First-principles data

Within CHGNet 0.3.0 (machine-learned potential), Ca₃VO₄ [Pm3̄m, no. 221] is found to have a B_0 of 121 GPa.
SbB₅N₆ [P3m1, no. 156] was studied in MACE-MPA-0 (machine-learned potential), where its lowest Γ-point phonon frequency excluding acoustic modes (imaginary reported as negative) equals 87.06 cm-1.
Within PW91, SnSiO4 [F-43m] is found to have an atomic volume of 22.8 A^3/atom.
Within DFT-PBEsol, ZrTiSi2 [Pmc21] is found to have an atomic volume of 16.0 A^3/atom.